First-principles data

In3OTe (space group Pm-3m) was studied in r2SCAN+rVV10, where its calculated bandgap energy equals 0.00 eV. Within hybrid DFT (HSE06), ordered In0.75Al0.25As (space group R3m, No. 160) is found to have a calculated bandgap energy of 0.78 eV. Within DFT (r2SCAN), Co2MoN3 (space group Imm2, No. 44) is found to have a calculated bandgap energy of 0.00 eV. Within an optimally tuned hybrid with spin-orbit coupling, PtGe3O8 (space group C2/c, No. 15) is found to have a calculated bandgap energy of 4.18 eV. cubic SrTiO3 was studied in hybrid DFT (HSE06), where its calculated bandgap energy equals 3.36 eV. When it is measured, the band gap is 3.2 eV (cubic perovskite). Within hybrid DFT (HSE06), BaUSiO6 (space group P42/m, No. 84) is found to have a calculated bandgap energy of 4.03 eV. Mg3ZnO4 (space group Pmn21) was studied in hybrid DFT (HSE06), where its calculated bandgap energy equals 4.51 eV. Ba3(P2S6)S (space group P63) was studied in DD-r2SCANH with spin-orbit coupling, where its calculated bandgap energy equals 4.25 eV. Within r2SCAN+rVV10, Hf2Pd12Cu2I3 (space group P-4m2) is found to have a calculated bandgap energy of 0.00 eV. Within hybrid DFT (HSE06), Ac4PoTe5 (space group Pmc21, No. 26) is found to have a calculated bandgap energy of 0.91 eV. Within r2SCAN+rVV10, LiMgGaTe3 (space group I-42d) is found to have a calculated bandgap energy of 2.06 eV. LiCoC4O4 (space group P-43m, No. 215) was studied in hybrid DFT (HSE06), where its calculated bandgap energy equals 5.39 eV. SrLaSnSbO7 (space group Imma, No. 74) was studied in hybrid DFT (HSE06), where its calculated bandgap energy equals 2.92 eV. Within hybrid DFT (HSE06), Sc3O4F (space group Cc) is found to have a calculated bandgap energy of 5.70 eV. Ba22PbHgW8O48 (space group P-1, No. 2) was studied in r2SCANh, where its calculated bandgap energy equals 3.53 eV. Within hybrid DFT (HSE06), YOCl (space group Pmmn, No. 59) is found to have a calculated bandgap energy of 6.59 eV.